Computed values

r²SCAN+rVV10 run on clean (0001) surface of ruthenium, reaction Hf(NO3)4 → HfN4O11* + O* (in which further bonds part too), 1.01 nm² surface unit cell (remark: not checked against measurements; other bonds change too) finished: final-state energy with products adsorbed, relative to reactants at infinite separation = -7.15 eV
r²SCAN+rVV10//rev-vdW-DF2 run on the reaction cyclo[C(CHCH3)CHCHCHCHCH]* + O* → cyclo[C(CHCH2)CHCHCHCHCH]* + OH* on Mo(321) (remark: not checked against measurements) finished: energy change of the surface reaction, each species adsorbed on its own = 0.25 eV